First-principles data

We ran r²SCAN on the tungsten molybdenum nitride WMoN4 (Pm-3n, no. 223) (ISPIN = 1) and found that its ρ is 3.09 g/cm3 and its cohesive energy (E_coh) is 5.66 eV/atom.
We ran r²SCAN on NaFeGeO4 (Pnma, no. 62) and found that its ρ is 5.06 g/cm3, its energy relative to the most stable decomposition products is 46 meV per atom and its cohesive energy (E_coh) is 4.79 eV/atom.
When intermetallic V11Mn8Al5 (Cmmm, no. 65) is calculated with r²SCAN, the calculated bandgap is 0.00 eV.
When intermetallic Mn3Co4Al (Im-3m, no. 229) is calculated with r²SCAN, the net magnetization is 1.51 μB per atom.
We ran r2SCAN+U on the copper gallium oxide CuGa2O4 (Pmma, no. 51) (remark: with a gain too small to trust) and found that its spin-spiral rotation angle per unit length is 146 ° per nm, its spin-spiral period is 25 Å and its angular deviation δθ from collinearity for the nearest twisted spin pair in the magnetic spiral is 42 deg.
When MgAl2TeSe3 (P2/m, no. 10) is calculated with r2SCAN+rVV10, the net magnetization is 0.00 μB per atom.
When Ba4Be4Si19 (P-43n) is calculated with r²SCAN, the ρ is 3.47 g/cm3, the energy relative to the most stable decomposition products is 32 meV per atom and the cohesive energy (E_coh) is 4.33 eV/atom.
We ran r²SCAN on the barium chromium molybdenum telluride BaCrMoTe4 (Pnma, no. 62) and found that its ΔE_f is -0.76 eV/atom.
We ran a test of r2SCAN+U's magnetic order (no splitting calculated) on ZnFe2V3O11 (P-1) (remark: not an altermagnet) and found that its average altermagnetic spin splitting (HSE06) is 0.000 eV.
When Zn2SeS (Pca21) is calculated with HSE, the calculated direct band gap is 2.94 eV.
In experiments on U3Si (I4/mcm), the Young's modulus is 189.27 GPa (293 K). We ran r²SCAN on the uranium silicide U3Si (C2/m, no. 12) and found that its shear modulus μ is 69 GPa and its E is 175 GPa.
We ran r2SCAN+rVV10 on Bi2Mg3O7 (P-1) (no spin) and found that its calculated bandgap is 1.34 eV.
When Mn2Si4O11 (P-1) is calculated with r2SCAN+U+rVV10, the ΔE_f is -2.66 eV/atom.
When Sc3ZrGeAs3 (Pm-3m, no. 221) is calculated with r²SCAN, the net magnetization is 0.00 μB per atom.
We ran r²SCAN on intermetallic Y2AgIn2 (Pmc21, no. 26) and found that its ΔE_f is -0.52 eV/atom.
When the rubidium palladium chromium telluride Rb2PdCr2Te4 (Pm, no. 6) is calculated with r2SCAN+rVV10, the bulk modulus B is 36 GPa.